According to DFT-r2SCAN, CoRh2Se4 in Fd-3m has an energy of formation of -0.40 eV/atom. At the DFT-r2SCAN level, a neutral Ag antisite on the Al site in LiAgAl2Se4 in No. 121 (40-atom host supercell, chemical potentials taken from the elemental phases) shows a defect formation energy of 3.64 eV. At the DFT-HSE06 level, the (001) face of TiNiCu2 in No. 129 (10.4 Å thick film) shows a work function of 4.72 eV. At the DFT-r2SCAN level, the (11-20) surface of Sc4IrCoNi2 in R-3m (6.6 Å film) shows a computed band gap of 0.00 eV. At the HISS level, Sc2CrH6 in No. 225 (remark: doubtful) shows a hole mass (harmonic mean over directions) of 3.079 m_e. According to DFT-PBEsol, the (100) face of NaLi2AgI4 in No. 121 (6.6 Å thick film) has a mean distance to the nearest neighbour of 2.713 Å, a distance between the film's outermost nuclei of 6.444 Å and a shortest distance between two atoms of 2.607 Å. At the DFT-r2SCAN level, the (10-10) face of Zr3PtCu2Al3 in No. 189 (11.4 Å thick film) shows a mean distance to the nearest neighbour of 2.565 Å, a distance between the film's outermost nuclei of 10.13 Å and a shortest distance between two atoms of 2.465 Å. At the OFR2 level, Bi3Sb9Se10Cl2Te6 in No. 1 (distant pair) (remark: doubtful: it includes the strain energy of another functional's geometry) shows an interaction energy of the pair (negative for attraction) of -0.222 eV. According to DFT (LDA), the (10-10) surface of Ti3MoAl2 in P-3m1 (3.9 Å film) has a work function of 4.07 eV. According to DFT-PBEsol, the (110) face of Ca2Mg3Y in No. 123 (8.1 Å thick film) has a work function of 3.27 eV. At the DFT-HSE06 level, Pb replacing Ru (site 2 of 2) in Ru2Si in No. 62 (1 out of 16) shows a density of states within about 0.4 eV of the Fermi level of 0.417 states/eV per atom. According to DFT-r2SCAN, the (10-10) face of LaPd2Ga in No. 194 (11.4 Å thick film) has a density of states within about 0.2 eV of the Fermi level of 0.552 states/eV per atom. According to DFT-PBEsol, Cd replacing Ag in AuAgIn4 in No. 123 (1 out of 4) (remark: doubtful) has a substitution energy of 0.26 eV. According to r²SCAN+SOC, W replacing Nb in TiNbGe in No. 139 (1 out of 10) (remark: doubtful: it includes the strain energy of another functional's geometry) has a substitution energy of 0.57 eV. At the DFT-HSE06 level, the (110) face of Mg4ScZn5 in No. 123 (4.6 Å thick film) shows a computed band gap of 0.00 eV. At the DFT-PBEsol level, Cu replacing W in tetragonal BaWO4 (x_Cu = 12.5%) shows a net spin moment of the cell of 5 μB and a largest spin moment on one atom of 1.139 μB. According to r²SCAN+D3(BJ)-ATM, a neutral missing O atom in Al2CO in No. 115 (32 atoms per supercell) has a computed widest gap near the Fermi level of 1.470 eV and a computed gap between filled and empty levels of 1.470 eV. According to DFT-r2SCAN, a neutral La vacancy in LiLa2SbO6 in P21/c (40-atom cell) has a mean outward shift of the defect site's first shell of neighbours of 0.183 Å and a largest shift of a host atom of 0.510 Å. According to r²SCAN+SOC, a neutral Mo interstitial in MoPt2Si3 in Pmc21 (24-atom cell) has a density of states within about 0.4 eV of the Fermi level of 0.282 states/eV per atom. At the PBEsol+SOC level, MgInAl in No. 129 shows a density of states within about 0.2 eV of the Fermi level of 0.476 states/eV per atom. At the HSEsol level, La2Au3Cu in No. 25 shows a density of states within about 0.4 eV of the Fermi level of 0.566 states/eV per atom. At the DFT-PBEsol level, ordered In1.5Ga0.5B2As3Sb in No. 1 shows an energy of formation of 0.17 eV/atom. According to rVV10, a neutral Pt antisite on the S site (site 3 of 3) in ordered PtS0.75SeTe0.25 in No. 8 (24 atoms per supercell) (remark: doubtful: it relaxed to a cell whose proportions differ from the given one's by over 8%) has a density of states within about 0.4 eV of the Fermi level of 0.246 states/eV per atom. According to DFT-HSE06, the (11-20) face of GaBNP in No. 156 (9.5 Å thick film) has an ionization energy of 5.48 eV.